First-principles data

Crystal & Symmetry & Case & Method & Result \\
\hline
Sn6CuAu5 & R-3 & - & SevenNet-l3i5 (machine-learned potential) & E_f -0.16 eV/atom \\
ordered Ba0.5Sr0.5AlAs & Pm & neutral Ba monovacancy (V_Ba), 24-atom supercell, referenced to the pure elements & PET-MAD-S 1.6 (machine-learned potential) & formation enthalpy 2.71 eV \\